First-principles data

At the r2SCAN on r2SCAN+rVV10 geometries level, a surface Si atom (bonded to 4 O, and to N of the adsorbate; 1.2 Å below the adsorbate-free surface's top heavy atom) beside the adsorbed product of the step O-AlMe2* + N2H4 → O-AlMe(NHNH2)* + CH4 (earlier: AlMe3 monomer binds at O-H and loses Me as CH4) on α-cristobalite SiO2(101) with 4.9 single silanols per nm² (coverage 0.61 per nm²) (remark: the product may have lower forms) shows a Bader charge of Si (ground state) of 3.23 e and a Bader charge of Si (with the core hole, counting its charge) of 3.37 e. At the RPBE//rev-vdW-DF2 level, the NiCl adsorbate on the NiAl(110) slab with mixed Al–Ni termination and a pre-existing H adlayer of 12.8 atoms/nm² (A = 0.94 nm²) (remark: the same calculation in rev-vdW-DF2 missed its lab check on clean surfaces) shows a formation energy (against Ni(s), HCl(g) and H2(g)) of -0.32 eV and a change in adsorption energy from the clean surface (positive if weaker) of -0.11 eV. According to optB88-vdW//rev-vdW-DF2, the surface step HCOOH* + F* → HCOO* + HF* on an Ru(0001) slab carrying 11.8 preadsorbed F atoms per nm² (A = 1.02 nm²) (remark: not checked against measurements; an adsorbed state may be short-lived) has a reaction energy (each species adsorbed separately) of -0.08 eV. At the DFT-r2SCAN level, a Zn atom (bonded to 4 O; 2.79 Å from the defect) at an O vacancy (charge 0; the missing O was bonded to 3 In and 1 Zn; nearest metals In at 1.9 Å, Zn at 2.3 Å, In at 2.4 Å, In at 2.5 Å and Zn at 2.8 Å) in amorphous In-Ga-Zn-O (In:Ga:Zn = 2:1:3) (remark: such values missed their lab check; a learned potential made the glass; it may ionize in a larger cell) shows a quadrupole coupling C_Q of ⁶⁷Zn of 21.1 MHz and a field-gradient asymmetry η of 0.49. At the LDA on r2SCAN+rVV10 geometries level, a free-standing (-111) film of 6 cation layers cut from monoclinic (P21/c) HfO2 (bare, doped with 2 La for Hf and 1 O vacancy per 44 Å² cell, dopants in the second cation layer) (remark: not checked against measurements; includes a move of the O vacancy to the surface) shows a solution energy (taking up hexagonal La2O3 and giving off monoclinic HfO2) of 0.488 eV per La and a change on doping in the vacuum-level step (face near the dopants minus far face) of -0.02 eV. At the HSE06-D3(BJ)//r2SCAN+rVV10 level, the reaction GaCl3(g) + NH2* → NH(GaCl2)* + HCl(g) (exchange with a surface group; the two bonds swap partners) at a surface In atom on otherwise clean InN(10-10) surface (H on an adjacent N, 1.61 nm² surface cell) (remark: not checked against measurements; the surface rearranged as it relaxed) shows an adsorption energy before reaction (negative if bound) of -3.78 eV and a reaction energy (from the separated reactants to the separated products) of 0.20 eV. At the HSE06 on r2SCAN geometries level, a Zn atom (bonded to 4 O; 2.50 Å from the defect) at interstitial H (charge +1; as a hydroxyl; nearest metals Zn at 2.5 Å, In at 2.6 Å, In at 2.7 Å, In at 3.1 Å and Zn at 3.1 Å) in amorphous oxide of In and Zn in the atomic ratio 2:1 (remark: such values missed their lab check; a learned potential made the glass; includes a lasting rearrangement of the glass) shows a quadrupole coupling C_Q of ⁶⁷Zn of 23.3 MHz. According to r2SCAN (VASP), interstitial Cu at the coherent twin boundary on (111) in cubic BP in F-43m, No. 216 (rotational twin, charge state +1) has a Bader charge of Cu (on the lowest site in the fault) of 0.4 e, a shortest Cu-B distance (on the lowest site in the fault) of 2.043 Å, a Bader charge of Cu (far from the fault) of 0.4 e and a shortest Cu-B distance (far from the fault) of 2.053 Å. At the DFT-HSE06 level, interstitial Ta in monoclinic HfO2 in P21/c (in its lowest form at each charge) (remark: not checked against measurements) shows a transition level above valence band (+1/0) of 4.63 eV, a pressure coefficient of the transition level's height above the valence band (+1/0) of -5 meV/GPa and a pressure coefficient of the transition level's depth below the conduction band (+1/0) of 5 meV/GPa. At the HSE06 on r2SCAN geometries level, an O atom (bonded to 1 In and 2 Ga; 2.64 Å from the defect) at interstitial H (charge -1; as H on metal; nearest metals Ga at 1.6 Å, In at 1.9 Å, Ga at 2.9 Å, In at 3.3 Å and Ga at 3.4 Å) in amorphous In-Ga-Zn-O (In:Ga:Zn = 2:3:1) (remark: such values missed their lab check; a learned potential made the glass; usually not the lowest form at this charge; includes a lasting rearrangement of the glass; the sign means little, as η is near 1) shows a quadrupole coupling C_Q of ¹⁷O of -6.64 MHz. At the r2SCAN+rVV10 level, a 3-atom Co cluster on Mo(110), with half a layer of O in threefold hollows (2×1) (lowest form found, including any reaction with the surface) (remark: it reacts with the surface, and a lower structure may well be missing) shows a shortest Co-Co distance within the cluster of 2.36 Å, a shortest distance to a surface O atom of 1.86 Å, a net Bader charge on the cluster of 0.57 e, a net Hirshfeld spin moment on the cluster of 5.8 μB and an adhesion energy against the free cluster frozen in this shape (positive if bound) of 6.90 eV. At the r2SCAN+rVV10//rev-vdW-DF2 level, AlI<sub>2</sub>* → AlI* + I* on Al/Cu-terminated η2-CuAl(001) (axes b < c < a) (remark: this method puts whole depositions too far uphill) shows a reaction energy (each species adsorbed separately) of 0.04 eV. According to ωB97M-V/SMD//B3LYP-D4, the wet-etch step in which H<sub>2</sub>O<sub>2</sub> cleaves the Sc-N bond of ScCl<sub>2</sub>(H<sub>2</sub>O)-NHSc(OH)<sub>2</sub>(H<sub>2</sub>O), a cluster representing ScN, in water without breaking its own O-O bond (+3 explicit H₂O, c(etchant) = 1 mol/L, metal first coordinates the entering group, alternative to the most favorable path found) (remark: this method missed its lab check; the metal has fewer neighbors than in many solids, so may react far more easily than its film; the metal may hold too few waters; ωB97M-V's barriers on metals are below measured ones; forms with a further bridge, which can be much lower, were left out) has a Gibbs energy barrier at 25 °C (largest rise from the reactants or any minimum reached first) of 62.0 kJ/mol. According to transition-state theory on PBEsol with r2SCAN+rVV10's prefactor, Au/W(100) (single adatom) (remark: the same calculation in r2SCAN+rVV10 missed its lab check on barriers) has a rate per path of hopping in the easiest direction (25 °C) of 2600 s⁻¹, a rate per path of hopping in the easiest direction (100 °C) of 150000 s⁻¹, a rate per path of hopping in the easiest direction (250 °C) of 1.4e+07 s⁻¹ and a rate per path of hopping in the easiest direction (400 °C) of 1.8e+08 s⁻¹. At the TASK on r2SCAN+rVV10 geometries level, Br-doped γ-InSe (space group R3m), 6.25% Br on the Se sublattice, 1.1×10²¹ cm⁻³ (bulk layered compound, periodically repeated neutral dopant, 3-fold In-coordinated site in the top half of its layer along z, undoped r2SCAN+rVV10 lattice parameters, site symmetry 3m, scalar-relativistic) (remark: not checked against measurements; another form is close in energy, and other methods may prefer it; its carriers are neither clearly free nor bound) shows a magnetic moment per dopant of 0.99 μB, a magnetic moment on Br of 0.03 μB and a magnetic moment on Br's neighbors of 0.14 μB. According to r2SCAN on r2SCAN+rVV10 geometries, one H2O molecule in GeO<sub>2</sub> in the amorphous state (most favorable site in one cell, center to nearest glass atom 2.4 Å before insertion, shortest contact after insertion 1.77 Å for H–O) (remark: not checked against measurements; a learned potential made the glass) has a solution energy (from the free gas, negative if bound) of -0.73 eV. At the HSE06 (relaxed in HSE06) level, V_O in amorphous In-Ga-Sn-O (In:Ga:Sn = 4:1:1 at. ratio) (mean of the values at the individual sites) (remark: a learned potential made the glass; not checked against measurements; the RPA puts such levels lower in energy; leaves out sites that trap nothing, so probably too deep for the whole film; some of its traps are shallow in r2SCAN, and may ionise in a larger cell) shows a transition level below conduction band (+2/0) of -0.49 eV, a transition level below conduction band (+2/0, after any downhill hop at each charge) of -0.74 eV and a transition level below conduction band (+2/0, with both charges kept at one site) of -0.24 eV. According to LAK on r2SCAN geometries, an O atom (bonded to 3 Ga at 1.84 to 1.94 Å) in amorphous oxide of Ga and Zn in the atomic ratio 2:1 (non-defective cell, melt-quench realization 4) (remark: such values missed their lab check; a learned potential made the glass) has a quadrupole coupling C_Q of ¹⁷O of 3.94 MHz. At the B3LYP-D4/C-PCM level, the second transition state in the aqueous cleavage of the Si-N bond of Si(NH2)2(OH)-NHSiH3 (a cluster model of silicon nitride) by HF2⁻ (4 further explicit waters, etchant at 1 mol/L, associative path; at this point: H transfer) shows a Si-N distance (bond to the leaving group) of 1.819 Å and a magnitude of the imaginary frequency of 311 cm-1. According to rev-vdW-DF2, an ordered monolayer of the thiol C4H10S (R-SH → RS* + ½ H2, R = butyl) on pristine Re(0001) (remark: not checked against measurements; a small difference, which magnifies errors) has a reaction energy per added molecule (on going from 3.81 to 4.36 per nm², negative if favourable) of -2.4 eV and a reaction energy per added molecule (on going from 4.36 to 5.08 per nm², negative if favourable) of -1.8 eV. According to HISS, interstitial H near the interface of amorphous SiO2 on monolayer MoS2 (0.4 Å into the monolayer MoS2 from interface 2, bonded to 1 O at charge +1, bonded to 1 S at charge -1) (remark: one site in one model; the same calculation in HSE06 missed its lab check) has a transition level above valence band of monolayer MoS2 (+1/-1) of 2.04 eV. At the PBEsol ΔSCF on r2SCAN+rVV10 geometries level, an O atom (bonded to C and Si) of intact adsorbed SiPh(OMe)3 on amorphous Al<sub>2</sub>O<sub>3</sub> surface at a coverage of 7.2 OH per nm² (0.45 nm⁻² coverage) (remark: not checked against measurements; one small patch, and a learned potential made the glass; the surface is metastable, as it has a lower form) shows a core-level O 1s binding-energy shift (relative to O bonded to C and Si in gaseous SiPh(OMe)3) of 0.10 eV. At the r2SCAN+rVV10//rev-vdW-DF2 level, the reaction Co(CH2CHCH2)(CO)3* → Co(CO)3* + CH2CHCH2* on Co/Si-terminated CoSi(100) precovered with 5.1 I per nm² (1.56 nm² cell) (remark: the same calculation in rev-vdW-DF2 missed its lab check on clean surfaces' barriers; the slab's lower magnetic state isn't used; it binds differently on the clean surface) shows an energy of the transition state less that on the clean surface, both relative to the gas of 1.39 eV. According to TASK, the oxygen vacancy (V_O) with adjacent aluminum-for-hafnium substitution (2 Al for 2 Hf) near the interface of amorphous SiO<sub>2</sub> with amorphous HfO<sub>2</sub> (within non-crystalline HfO<sub>2</sub>, 1.2 Å from interface no. 1) (remark: one site in one model; a metastable level in HSE06; the glass itself may hold the carrier; a nearby site is lower; a lower state of another sort isn't counted; includes a wider rearrangement of the stack; the same calculation in HSE06 missed its lab check) has a transition level above valence band of amorphous HfO2 (-1/-2) of 4.49 eV. At the r2SCAN + T-matrix and Boltzmann transport level, N<sub>O</sub> in rhombohedral ZnInGaO<sub>4</sub> in R3m, No. 160 (ordered structure, O site coordinated by 3 Ga and 1 Zn, neutral charge state, 1 unpaired electron, defect concentration 1×10²⁰ cm⁻³) (remark: this method missed its lab check; leaves out scattering by the defect's spin or reorientation; the real, disordered material conducts heat much less well) shows a mean phonon-defect scattering rate from the mass change alone (1.5 THz) of 0.00040 ns⁻¹. At the PBEsol ΔSCF on r2SCAN+rVV10 geometries level, a Cl atom (in Cl5Si2; bonded to Si; one of 4 alike) of reacted Si2Cl6 (split into Cl5Si2 (on Al) and Cl (on Al)) on pristine Al(111) (0.91 nm⁻² coverage) (remark: its lab check passed, but had no case like this; other products may be lower; a charge-transfer final state, so the main line may lie higher) shows a core-level Cl 2p3/2 binding energy (from the Fermi level, calibrated to one measured line) of 199.87 eV. According to r2SCAN molecular dynamics, the recoil ejection of F from the surface of TiN(111), with a full layer of F in the places of the next N (7.286 eV primary knock-on atom F, 0.02 Å deeper than the outermost atom, 3 F–Ti bonds to the slab, directed along the normal toward vacuum, 0.93 nm² cell, 0 K, one simulation) has a magnetic moment within the F's atomic spheres (at 6.41 fs) of 0.00 μB, a magnetic moment within the F's atomic spheres (at 13.59 fs) of 0.00 μB, a magnetic moment within the F's atomic spheres (at 20.55 fs) of 0.00 μB, a magnetic moment within the F's atomic spheres (at 30.39 fs) of 0.00 μB, a magnetic moment within the F's atomic spheres (at 42.17 fs) of 0.34 μB and a magnetic moment within the F's atomic spheres (at 53.34 fs) of 0.42 μB. According to rev-vdW-DF2 on r2SCAN+rVV10 geometries, the reaction Si-O + HCl → Si-Cl + H-O of one molecule with one Si-O bond in MgSiO<sub>3</sub> in the amorphous state (single site picked for low TS energy, d(Si–O) = 1.55 Å, attacked Si coordination 4 O, leaving O coordination 1 Si + 1 Mg, ∠Si–O–Mg = 151°) (remark: the same calculation in r2SCAN+rVV10 missed its lab check on reaction energies; a learned potential made the glass; other bonds change too; the search is unsure in glasses with a metal; the molecule falls apart with no barrier; the attacked bond doesn't fully break) has a reaction energy (from the free gas and the empty glass, negative if favourable) of 0.47 eV. At the LAK on r2SCAN geometries level, an O atom (bonded to 3 Ga; 2.90 Å from the defect) at an O vacancy (charge 0; the missing O was bonded to 1 In and 2 Ga; nearest metals Ga at 1.8 Å, In at 1.8 Å, Ga at 2.8 Å, Ga at 3.3 Å and Zn at 3.3 Å) in amorphous In-Ga-Zn oxide (In:Ga:Zn = 1:3:2) (remark: such values missed their lab check; a learned potential made the glass) shows a quadrupole coupling C_Q of ¹⁷O of 4.71 MHz. At the optB86b-vdW on r2SCAN geometries level, Pt migration by the vacancy mechanism in WC in P-6m2 (on W's site, paired with a vacancy of W) (remark: not checked against measurements; activation energies built on it missed their lab check) shows a migration barrier (within the (001) plane) of 4.10 eV, a upper bound on the migration barrier (in all three dimensions) of 4.43 eV and a top of the highest hop in which the guest moves (above the lowest guest-vacancy pair) of 3.59 eV. According to PBEsol on r2SCAN geometries, Sn diffusion by exchange with a vacancy in cubic RuTi in Pm-3m, No. 221 (Ti-site substitutional–vacancy pair, vacancy also on the Ti site) (remark: not checked against measurements; an upper bound; activation energies built on it missed their lab check) has a migration barrier (in all three dimensions) of 2.68 eV and a top of the highest hop in which the guest moves (above the lowest guest-vacancy pair) of 2.59 eV. According to DFT-r2SCAN, a Ga atom (bonded to 5 O; 3.72 Å from the defect) at an O vacancy (charge +2; the missing O was bonded to 3 In and 1 Ga; nearest metals In at 2.0 Å, In at 2.0 Å, Ga at 2.2 Å, In at 2.6 Å and Ga at 3.7 Å) in amorphous In-Ga oxide (In:Ga = 3:1) (remark: not checked against measurements; a learned potential made the glass; without the cell's charged background, about 0.2 eV higher per unit of positive charge; with the core hole its sign may differ) has an initial-state Ga 1s binding-energy shift (relative to its element's mean in the defect-free film) of -0.40 eV and an initial-state Ga 1s binding-energy shift (relative to the same atom without the defect) of -0.05 eV.